Calculated properties

With r2SCAN meta-GGA, we obtain for Pd2ZnIn2 [P-3m1] a ⟨V_Bader⟩(Pd) of 19.3 Å³, a ⟨V_Bader⟩(Zn) of 13.8 Å³ and a ⟨V_Bader⟩(In) of 19.9 Å³.

Calculations on InIr₃Te₅ [P2/m, #10] with r2SCAN meta-GGA yield a ⟨V_Bader⟩(In) of 20.7 Å³, a ⟨V_Bader⟩(Ir) of 21.5 Å³ and a ⟨V_Bader⟩(Te) of 25.4 Å³.

Calculations on BaAg2SiF8 [P2/m] with r2SCAN meta-GGA yield a ⟨V_Bader⟩(Ag) of 20.9 Å³, a ⟨V_Bader⟩(Ba) of 24.7 Å³, a ⟨V_Bader⟩(Si) of 2.3 Å³ and a ⟨V_Bader⟩(F) of 13.6 Å³.

Calculations on NaSr₂AcO₄ [P2/m, #10] with r2SCAN meta-GGA yield a ⟨V_Bader⟩(Na) of 9.2 Å³, a ⟨V_Bader⟩(Sr) of 17.0 Å³, a ⟨V_Bader⟩(Ac) of 22.3 Å³ and a ⟨V_Bader⟩(O) of 18.1 Å³.

Calculations on Mn₇Fe₃ [P2₁, #4] with r2SCAN meta-GGA yield a ⟨V_Bader⟩(Mn) of 13.4 Å³ and a ⟨V_Bader⟩(Fe) of 13.6 Å³.

Calculations on Au₇Zn₂Al₂ [Imm2, #44] with r2SCAN meta-GGA yield a ⟨V_Bader⟩(Au) of 20.9 Å³, a ⟨V_Bader⟩(Zn) of 11.6 Å³ and a ⟨V_Bader⟩(Al) of 6.5 Å³.

Calculations on Cu5Au [P4/mmm] with r2SCAN meta-GGA yield a ⟨V_Bader⟩(Cu) of 11.6 Å³ and a ⟨V_Bader⟩(Au) of 17.3 Å³.

Calculations on La₂Pd₆Sn [P3̄m1, #164] with r2SCAN meta-GGA yield a ⟨V_Bader⟩(La) of 20.8 Å³, a ⟨V_Bader⟩(Pd) of 19.9 Å³ and a ⟨V_Bader⟩(Sn) of 19.3 Å³.

With r2SCAN meta-GGA, we obtain for Pd₃AuGa₄ [R3, #146] a ⟨V_Bader⟩(Pd) of 17.1 Å³, a ⟨V_Bader⟩(Au) of 19.7 Å³ and a ⟨V_Bader⟩(Ga) of 12.7 Å³.

With r2SCAN meta-GGA, we obtain for YScO₂ [R3̄m, #166] a ⟨V_Bader⟩(Y) of 12.9 Å³, a ⟨V_Bader⟩(Sc) of 23.1 Å³ and a ⟨V_Bader⟩(O) of 15.4 Å³.

With r2SCAN meta-GGA, we obtain for Mg₂PaN₃ [Immm, #71] a ⟨V_Bader⟩(Mg) of 5.2 Å³, a ⟨V_Bader⟩(Pa) of 15.7 Å³ and a ⟨V_Bader⟩(N) of 16.3 Å³.

With r2SCAN meta-GGA, we obtain for Gd5Sn3O [I4/mcm] a ⟨V_Bader⟩(Gd) of 20.9 Å³, a ⟨V_Bader⟩(Sn) of 39.9 Å³ and a ⟨V_Bader⟩(O) of 13.9 Å³.

Calculations on Fe2Ni2Pd3 [C2/m] with r2SCAN meta-GGA yield a ⟨V_Bader⟩(Fe) of 10.6 Å³, a ⟨V_Bader⟩(Ni) of 11.4 Å³ and a ⟨V_Bader⟩(Pd) of 15.8 Å³.

Calculations on SrSnGe₂S₆ [C2/c, #15] with r2SCAN+rVV10 yield a ⟨V_Bader⟩(Sr) of 18.3 Å³, a ⟨V_Bader⟩(Sn) of 24.6 Å³, a ⟨V_Bader⟩(Ge) of 13.5 Å³ and a ⟨V_Bader⟩(S) of 30.2 Å³.

Calculations on La₂Ni₂Pt₅In [P4/mbm, #127] with r2SCAN meta-GGA yield a ⟨V_Bader⟩(La) of 18.4 Å³, a ⟨V_Bader⟩(Ni) of 11.3 Å³, a ⟨V_Bader⟩(Pt) of 20.4 Å³ and a ⟨V_Bader⟩(In) of 17.0 Å³.

Calculations on U₂ZrS₅ [Pnma, #62] with r2SCAN meta-GGA yield a ⟨V_Bader⟩(U) of 20.1 Å³, a ⟨V_Bader⟩(Zr) of 12.6 Å³ and a ⟨V_Bader⟩(S) of 23.3 Å³.

Calculations on Sc₆GeS₅ [C2/m, #12] with r2SCAN meta-GGA yield a ⟨V_Bader⟩(Sc) of 10.9 Å³, a ⟨V_Bader⟩(Ge) of 28.3 Å³ and a ⟨V_Bader⟩(S) of 25.1 Å³.

With r2SCAN+U, we obtain for Fe₃Am(BO₃)₄ [C2, #5] a ⟨V_Bader⟩(Fe) of 7.6 Å³, a ⟨V_Bader⟩(Am) of 17.2 Å³, a ⟨V_Bader⟩(B) of 1.5 Å³ and a ⟨V_Bader⟩(O) of 13.1 Å³.

With r2SCAN+U, we obtain for KAg₂NpCl₈ [P1̄, #2] a ⟨V_Bader⟩(K) of 23.0 Å³, a ⟨V_Bader⟩(Ag) of 19.8 Å³, a ⟨V_Bader⟩(Np) of 18.2 Å³ and a ⟨V_Bader⟩(Cl) of 32.2 Å³.

With r2SCAN+rVV10, we obtain for Y₃In₃USe₈ [R3̄m, #166] a ⟨V_Bader⟩(Y) of 15.3 Å³, a ⟨V_Bader⟩(In) of 29.7 Å³, a ⟨V_Bader⟩(U) of 20.6 Å³ and a ⟨V_Bader⟩(Se) of 35.7 Å³.

With r2SCAN meta-GGA, we obtain for EuCu6P2 [P4/mmm] a ⟨V_Bader⟩(Eu) of 18.8 Å³, a ⟨V_Bader⟩(Cu) of 12.1 Å³ and a ⟨V_Bader⟩(P) of 19.6 Å³.

Calculations on SrLaPd4 [F-43m] with r2SCAN meta-GGA yield a ⟨V_Bader⟩(Sr) of 17.2 Å³, a ⟨V_Bader⟩(La) of 21.7 Å³ and a ⟨V_Bader⟩(Pd) of 20.4 Å³.

Calculations on Mg₂RhIn₂ [I4₁/amd, #141] with r2SCAN meta-GGA yield a ⟨V_Bader⟩(Mg) of 7.8 Å³, a ⟨V_Bader⟩(Rh) of 29.0 Å³ and a ⟨V_Bader⟩(In) of 30.5 Å³.

Calculations on NaMnCl₃ [R3̄, #148] with r2SCAN+U yield a ⟨V_Bader⟩(Na) of 9.4 Å³, a ⟨V_Bader⟩(Mn) of 11.5 Å³ and a ⟨V_Bader⟩(Cl) of 31.8 Å³.